Computed values

Dimethylbis(methylcyclopentadienyl)hafnium adsorbed on a full inhibitor layer of aniline (bound by aniline → C6H6N* + ½ H2; 5.4 per nm²) on bare Cu(111) (1.48 nm² cell) was studied in transition-state theory on optB88-vdW//r²SCAN+rVV10 (remark: not checked against measurements; with estimated vibrations), where its log10 of the rate coefficient for molecular desorption in s⁻¹ at 150 °C equals 11.5 and its log10 of the rate coefficient for molecular desorption in s⁻¹ at 250 °C equals 12.8.